DFT results

Q: What does HSE06 give for monoclinic ordered Al₀.₂₅In₀.₇₅As₀.₂₅Sb₀.₇₅ [No. 8]?
A: The hole mass (harmonic mean over directions) is 0.100 m_e and the energy of mixing from In4AsSb3 and Al4AsSb3 in the I-42m structure is 3.123 meV/atom.

Q: What does PBEsol give for monoclinic ScSbTi₄O₁₁ [No. 8]?
A: The hole mass (harmonic mean over directions) is 1.936 m_e and the highest zone-centre vibration of the computed cell is 916.1 cm⁻¹.